Computed values

MgNbCo2, (110) film, about 9 Å thick, with Ni for the outermost Co by PBEsol -> net magnetic moment 0.11 μB per atom
Hf₂CSn [R3m, rhombohedral] by r2SCAN -> lattice constant a 3.317 Å, lattice constant c 21.85 Å, density 11.67 g/cm³, mean distance to the nearest neighbour 2.472 Å, shortest distance between two atoms 2.266 Å [measured: Hf2CSn (P63/mmc): density = 11.8 g/cm³]
W₃Se₄STe [P1, triclinic] by rev-vdW-DF2 -> formation energy -0.52 eV per atom
Sr₄IrAu [P4/mmm, tetragonal], (1 0 1)-oriented surface, 16.9 Å film by PET-OMat-S (machine-learned potential) -> surface energy 0.31 J/m²
In₂AlP₂As [Cm, monoclinic], neutral In antisite on the Al site (In_Al), 36-atom cell, from the pure elements by HSE06 -> formation energy 0.75 eV
VSn3SSe7 [Pm] by HISS -> net magnetic moment 0.08 μB per atom
BeHg3Te4 [P-43m], Al substituting for Hg, 1 in 12 by TASK -> theoretical widest gap near the Fermi level 0.814 eV, theoretical gap between filled and empty levels 0.000 eV
BaSn₂O₃ [C2/c, monoclinic], (1 1 0)-oriented surface, 10.0 Å film by r2SCAN -> surface energy 0.46 J/m²
Sr2AgGa [Amm2] by MACE-MPA-0 (machine-learned potential) (remark: doubtful: it relaxed to a cell whose proportions differ from the given one's by over 8%; without LO-TO splitting) -> highest zone-center phonon frequency 134 cm⁻¹
CsTl₄I₅ [Immm, orthorhombic] by GAM (remark: doubtful) -> hole mass (harmonic mean over directions) 0.745 m_e
Mg2Ga10B3N3P12 [P1], close pair by HSE06 (remark: doubtful) -> net spin moment of the cell 0.000 μB
Ca₆Pd₅Ag [Cmmm, orthorhombic], (0 1 0)-oriented surface, 7.4 Å film by r2SCAN -> theoretical band gap 0.00 eV
BaSr₈Ca₄ [I4/m, tetragonal] by HSE06 -> theoretical band gap 0.00 eV
strontium scandate (SrSc₂O₄) [Cmcm, orthorhombic] by PBEsol -> formation energy -3.41 eV per atom
La₃InSn₃ [C2/m, monoclinic] by r2SCAN -> lattice constant a 12.14 Å, lattice constant b 4.747 Å, lattice constant c 15.67 Å, density 6.836 g/cm³, mean distance to the nearest neighbour 3.139 Å, β of the conventional cell 107.3 °
Ti8CO4 [P-4m2], neutral Ti vacancy (next to 3 O), 26-atom cell by MS-PBEl -> density of states within about 0.4 eV of the Fermi level 0.603 states/eV per atom